Calculated properties

PET-OMAD-S (machine-learned potential) gives Sc2GaN3 [I4/mmm] (-1% biaxial strain in the (001) plane) an E_strain of 2.576 meV per atom and a mean in-plane stress σ∥ (positive = tensile) of -3.979 GPa. DFT-PBEsol predicts that AuAsO2 [P21/m] (-0.8% biaxial strain in the (001) plane) has an average volume per atom of 14 Å^3/atom. hybrid DFT (HSE06) gives La2CuAl3 [P3m1] a formation energy from the elements of -0.5 eV/atom. hybrid DFT (HSE06) predicts that InGaTe2 [I4/mcm] has an average volume per atom of 31 Å^3/atom. DFT-PBEsol gives LaNi4Zn [Cmmm] a DOS near EF (about ±0.2 eV) of 0.659 states/eV per atom, a shear modulus (VRH average) of 58.82 GPa, a Hill Young's modulus EH of 154.7 GPa, a Poisson's ratio (Hill) of 0.315, a longitudinal wave velocity of the polycrystalline aggregate of 5.044 km/s and an isotropic aggregate VS of 2.621 km/s. DFT (LDA) gives BaCuSn3 [I4mm] (+0.5% biaxial strain in the (100) plane) a DOS near EF (about ±0.2 eV) of 0.289 states/eV per atom. PET-OMAD-S (machine-learned potential) gives GaAl7Sb8 [P3m1] a C44 of 22.82 GPa, a Poisson's ratio (Hill) of 0.278, an estimated Vickers hardness (empirical correlation) of 4.017 GPa, a longitudinal wave velocity of the polycrystalline aggregate of 4.434 km/s, an isotropic aggregate VS of 2.458 km/s and an elastic-constant Debye temperature TD of 265.2 K. N12 predicts that Bi2VSbO8 [I-4] has a me* of 2.61 m0.